First-principles data

Compound; Symmetry; System; Functional; Heat of solution of Y on Zr's site [eV]; Heat of solution of Y on Zr's site at saturation [eV]; Change of volume by one atom of Y on Zr's site [Å³]
Zr3N2; R-3c, #167; dilute Y solute; r²SCAN; 0.66; 0.98; 4.6